DFT results

- amorphous indium-gallium oxide (1:5 In:Ga), Ga atom (bonded to 4 O at 1.79 to 1.89 Å) (the higher in coupling of 2 such), undefected host, quenched structure no. 6: HSE06 on r2SCAN geometries (remark: such values missed their lab check; a learned potential made the glass) quadrupole interaction constant C_Q of the ⁷¹Ga nucleus 25.6 MHz
- amorphous In-Ga oxide (In:Ga = 1:2), Ga atom (bonded to 4 O; 3.64 Å from the defect) at an O vacancy (charge 0; the missing O was bonded to 1 In and 2 Ga; nearest metals Ga at 1.2 Å, In at 2.2 Å, Ga at 2.6 Å, Ga at 2.8 Å and Ga at 3.5 Å): r2SCAN (remark: such values missed their lab check; a learned potential made the glass) quadrupole interaction constant C_Q of the ⁷¹Ga nucleus -20.7 MHz, EFG asymmetry parameter η 0.55